First-principles data

Crystal  Symmetry  Case  Functional  Remark  Total magnetic moment per atom [μB/atom]  measured
tetragonal As2 Ce1 Ni1  P4/nmm, no. 129  -  PBEsol  -  0.02  -
Li5RhO4  C2/m  -  PBEsol+SOC  -  0.20  -
hexagonal Mn3 Sn1  P6₃/mmc, no. 194  under an applied pressure of 6 GPa  HSE12s  -  2.82  -
tetragonal Ba2 Cu1 F6  I4/mmm, no. 139  -  r2SCAN  -  0.11  -
monoclinic Ge2 Mn1 Se4  C2/m, no. 12  120-degree spiral spin configuration  HSE06  -  0.00  -
tetragonal C1 Hf2 Mn2 Si2  I4/mmm, no. 139  AFM stacking of FM (001) layers  PBEsol  -  0.00  -
cubic Co  P4₁32, no. 213  biaxially strained by -2.4% in the (001) plane  HISS  doubtful: the cells may be in different spin or electronic states, so their differences needn't come from the stated change  1.84  unstrained Co (phase not stated): saturation moment per atom = 1.72 μB (saturation moment)
monoclinic Fe1 S5 Ta2 Te1  Cm, no. 8  -  HISS  -  0.18  -
monoclinic Br2 Fe1 I2 Li1  C2, no. 5  -  HSE06  -  0.00  -
triclinic F1 Mn1 Se5  P1, no. 1  -  r2SCAN+rVV10  -  0.69  -
monoclinic Mn2 Rh1 Se4  C2/m, no. 12  120-degree spiral spin configuration  vdW-DF-cx  -  0.00  -
tetragonal Cr2 Hg1 O4  I4₁/amd, no. 141  -3% biaxial strain parallel to (100), zero out-of-plane strain  r2SCAN  -  0.00  -
MnGaAl3  Imma  +1.5% biaxial strain in the (001) plane, other dimensions held  optPBE-vdW  -  0.12  -
CaInVF6  P312  +2% uniaxial strain along [0001], other dimensions held  PBEsol  -  0.22  -
CuP2VS6  P2/c  -  rev-vdW-DF2  not the ground state  0.16  -
trigonal Co6 Ni2 Pt1  P3̄m1, no. 164  -  PBEsol  -  1.27  -
orthorhombic Ag2 V1  Cmcm, no. 63  -  BEEF-vdW  -  0.00  -
CrCo8  I4/mmm  +2.4% uniaxial strain along [100]  HLE17  -  1.87  -
monoclinic Cu1 O2 Sn1  C2/m, no. 12  -4.5% biaxial strain parallel to (010), zero out-of-plane strain  HSE12  -  0.00  -
cubic Al1 Fe1 Ru2  Fm3̄m, no. 225  biaxially strained by -1.6% in the (110) plane  LDA  not the ground state  0.69  -
orthorhombic Fe1 Ge2 Nb1  Pmmn, no. 59  ↑↓↑↓ spin order  rev-vdW-DF2  -  0.00  -
orthorhombic Co4 Ga3 Mn1  Pmmm, no. 47  biaxially strained by +2.4% in the (100) plane  r2SCAN  doubtful  0.64  -
cubic Ni7 V1  Fm3̄m, no. 225  -  HISS  -  1.11  -
cubic CaMnO₃  -  -  r2SCAN  not the ground state  0.60  -